1. γ-TaNO: DFT (PBEsol) minimum distance between any two atoms 1.911 Å
2. rhombohedral AlGaIn3Sb5 (R3m), Pb at the In position (Pb_In) (site 2 of 3), 1 in 12: PET-OMat-S (machine-learned potential) substitution energy 0.72 eV